Crystal & Space group & Case & measured & Method & Remark & Result \\
\hline
β-Sn & I41/amd & - & - & r²SCAN & - & electronic DOS in a window of about ±0.2 eV centered on the Fermi energy 0.438 states/eV per atom; average Fermi velocity 13.31 10⁵ m/s; direction-averaged Drude plasma frequency 8.966 eV; in-plane Drude plasma frequency 9.237 eV; Drude plasma frequency for light polarized along c 8.397 eV; directionally averaged resistivity–mean free path product 8.918 10⁻¹⁶ Ω m² \\
tetragonal KNaCdS$_2$ & I$\bar{4}$m2 & - & - & SCAN+rVV10 & - & formation energy per atom -1.1 eV per atom \\
tetragonal TiTa$_2$Cr & P4/mmm & - & - & WC & - & electronic DOS in a window of about ±0.2 eV centered on the Fermi energy 1.526 states/eV per atom; average Fermi velocity 3.426 10⁵ m/s \\
tetragonal Ta$_7$NbPt$_4$ & I4mm & - & - & PET-OMat-S (machine-learned potential) & - & arithmetic mean of the Voigt and Reuss shear moduli 66.76 GPa; E$_{VRH}$ 180.7 GPa; maximum phonon frequency at Γ (simulation cell) 205.3 cm-1; energy of mixing ΔE$_{mix}$ (reference states: Nb$_2$Pt and Ta$_2$Pt, both in space group P4/nmm) -5.323 meV/atom; polycrystalline Poisson's ratio ν (Hill average) 0.353; longitudinal wave speed c$_L$ in a polycrystal 4.163 km/s \\
orthorhombic K$_2$AuAs & Cmcm & - & - & r²SCAN & - & cell volume per atom 29 Å³/atom \\
tetragonal Cu$_2$InAlS$_4$ & I$\bar{4}$2m & under uniaxial strain of -4.5% in the [001] direction, other dimensions fixed & - & PBEsol & - & theoretical band gap E$_g$ 0.7 eV \\
triclinic BaSrB$_2$S$_5$ & P1 & - & - & MACE-MPA-0 (machine-learned potential) & - & formation energy per atom -1.2 eV per atom \\
tetragonal Ag$_4$TiSe$_4$ & I$\bar{4}$2m & - & - & PBEsol & - & CBM effective mass 0.57 m₀ \\
tetragonal Sc$_3$Ru$_2$Cu & P4/mmm & - & - & r²SCAN & - & electronic DOS in a window of about ±0.2 eV centered on the Fermi energy 0.547 states/eV per atom; direction-averaged Drude plasma frequency 4.876 eV; in-plane Drude plasma frequency 4.621 eV; Drude plasma frequency for light polarized along c 5.349 eV; directionally averaged resistivity–mean free path product 12.16 10⁻¹⁶ Ω m²; ρ$_{0λ}$ within the basal plane 12.38 10⁻¹⁶ Ω m² \\
Ca2Rh & I4/mmm & - & - & WC+SOC & - & electronic DOS in a window of about ±0.2 eV centered on the Fermi energy 0.546 states/eV per atom; average Fermi velocity 5.639 10⁵ m/s \\
tetragonal cadmium gallium selenide (CdGa$_2$Se$_4$) & P$\bar{4}$2m & lattice parameters set to ZnGa$_2$Se$_4$ values & - & r²SCAN & - & lowest zone-centre optic mode frequency (negative when imaginary) 57.93 cm-1 \\
cubic CrNi$_3$ & Pm$\bar{3}$m & lattice parameters set to CrIr$_3$ values & - & r²SCAN & doubtful: the cells may be in different spin or electronic states, so their differences needn't come from the stated change & lowest zone-centre optic mode frequency (negative when imaginary) 128.3 cm-1 \\
triclinic YPSe$_4$ & P$\bar{1}$ & pressurized to 1 GPa & - & r2SCAN+D3(BJ) & - & cell volume per atom 26 Å³/atom \\
trigonal K$_2$PbSnBi$_2$ & P3m1 & - & - & LDA & - & stiffness matrix element C44 14.76 GPa; polycrystalline Poisson's ratio ν (Hill average) 0.257; longitudinal wave speed c$_L$ in a polycrystal 2.539 km/s; transverse sound velocity v$_t$ of the polycrystalline aggregate 1.453 km/s; elastic Debye temperature θ$_D$ 145.4 K \\
orthorhombic Zr$_3$In & Pmmm & - & - & r²SCAN & - & electronic DOS in a window of about ±0.2 eV centered on the Fermi energy 1.166 states/eV per atom; direction-averaged Drude plasma frequency 4.023 eV; directionally averaged resistivity–mean free path product 11.51 10⁻¹⁶ Ω m² \\
monoclinic BaTiAs$_2$O$_8$ & C2/m & - & - & PBEsol & without LO-TO splitting & highest-frequency Γ mode without LO–TO splitting 918 cm-1 \\
CoGe2 & I4/mcm & - & - & LDA & - & electronic DOS in a window of about ±0.4 eV centered on the Fermi energy 0.436 states/eV per atom \\
tetragonal DyTi$_2$Co$_2$ & I4/mmm & -1.5% [100] uniaxial strain & - & PBEsol & - & electronic DOS in a window of about ±0.2 eV centered on the Fermi energy 2.390 states/eV per atom; electron spin polarization in an energy window around E$_F$ -63.55 %; largest local spin magnetic moment μ$_{spin}$ 4.779 μ_B; E$_{strained}$ − E$_{unstrained}$ 1.599 meV/atom \\
orthorhombic Na$_2$InGaH$_4$ & Amm2 & +2.4% [001] uniaxial strain & - & DSH & - & theoretical minimum direct energy gap 1.848 eV \\
rhombohedral cadmium cyanamide (CdCN$_2$) & R$\bar{3}$m & shear strain of +3% between the [0001] and [11$\bar{2}$0] directions & - & N12 & - & theoretical minimum direct energy gap 2.675 eV \\
tetragonal AuCuHgGeS$_4$ & I$\bar{4}$ & - & - & HSE06 & - & theoretical band gap E$_g$ 0.7 eV \\
tetragonal Rb$_3$TlCl$_4$ & I4/mmm & +3% biaxial strain parallel to (100), zero out-of-plane strain & - & rev-vdW-DF2 & - & E$_{strained}$ − E$_{unstrained}$ 8.667 meV/atom; direction-averaged in-plane stress σ$_{ip}$ (positive for tension) 1.188 GPa \\
orthorhombic tantalum pentoxide (Ta$_2$O$_5$) & Cmmm & - & Ta2O5 (phase not stated): formation enthalpy = -489 kcal/mol (298 K) & optB86b-vdW & - & formation energy per atom -3.0 eV per atom \\
Cu2ZnSiSe2Te2 & Fmm2 & -2% uniaxial strain along [001] & - & HSE06 & - & theoretical band gap E$_g$ 1.0 eV \\